Task: estimate the DFT (PBEsol) result for TaRhNi₂ in #123.
Answer: atomic volume 13 A^3/atom

Task: estimate the DFT (LDA) result for Sc3NiPtCu3 in P-62c.
Answer: density of electronic states g(E) within roughly 0.4 eV on either side of the Fermi level 0.729 states/eV per atom

Q: What does hybrid DFT (HSE06) give for neutral antisite Lu on the Rh sublattice (Lu_Rh) (next to 6 Lu and 3 Sn) in LuRhSn in #157 (27-atom cell, from the pure elements) (remark: doubtful: it includes the strain energy of another functional's geometry)?
A: The formation enthalpy is 3.1 eV.

Task: estimate the DFT (PBEsol) result for the (100) CuBiS₂ surface in #43 (5.7 Å film).
Answer: mean nearest-neighbour (NN) spacing 2.345 angstrom, slab thickness between the outermost nuclei 3.995 angstrom and minimum interatomic distance 2.230 angstrom

Task: estimate the hybrid DFT (HSE06) result for the (101) Ag₂TeI₄ surface in #87 (11.0 Å film).
Answer: E_vac − E_VBM 6.2 eV

Task: estimate the PBEsol+DMFT result for a neutral N vacancy (V_N) (site 3 of 3) in Ti₃CrN₄ in #47 (32-atom cell).
Answer: largest persistent d-electron local moment in the paramagnet 1.805 μ_B and highest instantaneous on-site magnetic moment of the d electrons 2.438 μ_B

Task: estimate the DFT (PBEsol) result for the (100) CdHg₄Te₅ surface in #119 (4.6 Å film).
Answer: E_vac − E_VBM 5.1 eV

Q: What does DFT (r2SCAN) give for CeY₃S₆ in #11?
A: The maximum local spin moment is 0.969 μ_B.